{"formula": "reaction Ru(Cp)* + O* → Ru(cyclo[CCHCHCHCH])* + OH* on Ru(10-15)", "xc": "rev-vdW-DF2", "remark": "this method missed its lab check; the barrier may be far too high, as the path may not begin at the reactant's lowest pose", "activation barrier from the separately adsorbed reactants [eV]": 1.55}
{"formula": "the reaction Mo(OH)* + H* → Mo* + H2O* on Mo(321)", "xc": "rev-vdW-DF2", "remark": "this method missed its lab check; the saddle is only one stage's, and another may be higher; DFT didn't follow the whole path", "activation barrier from the separately adsorbed reactants [eV]": 1.87}
{"formula": "reaction of adsorbed Mo(OH)Cl4 with adsorbed H to give adsorbed MoCl4 and H2O on the Si-terminated hexagonal MoSi2(10-11) surface", "xc": "r²SCAN+rVV10//rev-vdW-DF2", "remark": "the same calculation in rev-vdW-DF2 missed its lab check; the surface itself rearranges; the saddle is only one stage's, and another may be higher; DFT didn't follow the whole path", "activation barrier from the separately adsorbed reactants [eV]": 2.20}
{"formula": "the reaction IrF6* + Zn* → IrF5* + ZnF* on Ir(111)", "xc": "rev-vdW-DF2", "remark": "this method missed its lab check; the top lies below the separated reactants or products", "activation barrier from the separately adsorbed reactants [eV]": -0.01}
{"formula": "reaction Rh(acac)2* + O* → Rh(acac)* + CH3C(O)2CHC(CH3)O* on Rh(211)", "case": "acac: acetylacetonate", "xc": "r²SCAN+rVV10//rev-vdW-DF2", "remark": "the same calculation in rev-vdW-DF2 missed its lab check; DFT didn't follow the whole path; the slab's lower magnetic state isn't used; further bonds break past the saddle", "activation barrier from the separately adsorbed reactants [eV]": 1.96}
{"formula": "step in which adsorbed CH3N(C)CH2 and adsorbed O react to give adsorbed CH3N(C)CH and adsorbed OH on Ni(111)", "xc": "RPBE//rev-vdW-DF2", "activation barrier from the separately adsorbed reactants [eV]": 1.31}
{"formula": "the reaction CH* + O* → OH* + C* on W(110)", "xc": "rev-vdW-DF2", "remark": "this method missed its lab check", "activation barrier from the separately adsorbed reactants [eV]": 2.27}